DFT results

crystal; symmetry; functional; magnetic moment [μB per atom]
TaV3SiTe4; Ama2; DFT (PBEsol); 0.00
Ni2GaSi (nickel gallium silicide); P-6m2; r2SCAN meta-GGA; 0.00
Ru2PdPt; P2/m; r2SCAN meta-GGA; 0.00
zircon-type ScVO4; I41/amd; r2SCAN+rVV10; 0.00
AgAuV2O6 (silver gold vanadium oxide); Cmcm; r2SCAN+U; 0.00
Ga1 Li1 Mg1 Se4 Sr1; I-4; r2SCAN meta-GGA; 0.00
GaAlO2 (gallium aluminum oxide); R-3m; r2SCAN meta-GGA; 0.00
V3Cu4 intermetallic; Fmmm; DFT (PBEsol); 0.00